With r2SCAN+rVV10, we obtain for tetragonal (P42/nmc) ZrO2 with Be on 3.12% of the cation sites and compensating vacancies on 1.56% of the O sites (clamped to the polar phase's (001) plane at 0% biaxial strain, in its own lowest orientation, one quasi-random Zr31BeO63 cell) a mean bond length of Be of 1.675 Å and an effective coordination number of Zr of 6.3.